{"formula": "Al4InP4Sb", "sg": "#160", "case": "+1.5% uniaxial strain along [11-20]", "xc": "HSE06", "calculated band-gap energy [eV]": 0.83}
{"formula": "Au6Sb3SeTe2", "sg": "#8", "xc": "PBEsol", "electronic density of states near the Fermi level (within about 0.4 eV) [states/eV per atom]": 0.419, "maximum zone-centre phonon frequency ω_max of the modelled cell [cm⁻¹]": 151.4, "formation energy referenced to the R3m phases of Au2SbTe and Au2SbSe [meV per atom]": 4.047}